Computed values

According to rev-vdW-DF2, the band of the symmetric N-C stretch of CH3 bonded to N (3 modes per cell) at the reacting site before the step O-Mo(NMe2)3* → O-MoH(NMe2)2* + MeN=CH2 (earlier: Mo(NMe2)4 binds at O-H and loses NMe2 as HNMe2) on hydroxylated (101) face of α-cristobalite SiO2 with 4.9 OH nm⁻² present as single silanols (1.6 nm² per periodic cell) has an avg. bond length (stretching bonds) of 1.467 angstrom.